First-principles data

Q: What does hybrid DFT (HSE06) give for InGa₂ (Fd3̄m, No. 227) (remark: doubtful: it includes the strain energy of another functional's geometry)?
A: The energy of formation is 0.07 eV per atom.